Computed values

1. MgZnSeTe (Cc, #9): DFT-r2SCAN cell volume per atom 27.6 Å³/atom
2. La2FeIr4Sn3 (P-4m2): DFT-HSE06 total magnetic moment per atom 0.31 μB per atom